First-principles data

non-crystalline In-Zn oxide of metal composition In:Zn = 1:1, Zn atom (bonded to 4 O; 3.28 Å from the defect) at an O vacancy (charge +2; the missing O was bonded to 1 In and 3 Zn; nearest metals In at 1.9 Å, Zn at 2.2 Å, Zn at 2.6 Å, Zn at 3.0 Å and Zn at 3.3 Å) / LAK on r2SCAN geometries (remark: such values missed their lab check; a learned potential made the glass; includes a lasting rearrangement of the glass) / ⁶⁷Zn quadrupolar coupling constant C_Q: 17.1 MHz
iridium monosilicide (IrSi) (Pnma), MnP-type phase, lattice parameters b < a < c, shear deformation in the (101)[010] system with relaxation of the other stresses / DFT (PBEsol) (remark: past the first instability in r2SCAN) / shear force per unit deformed area at 17.5% shear strain: 11.7 GPa / shear force per unit deformed area at 21% shear strain: 8.16 GPa